When PtCdSi (space group Pnma, No. 62) is calculated with r2SCAN meta-GGA, the hyperbolic bandwidth is 0.00 eV, the CIE 1976 a,b chroma is 26, the CIE L* is 85, the a* is 4, the CIELAB b* is 26 and the lowest plasma energy Ep over electric-field directions is 5.85 eV.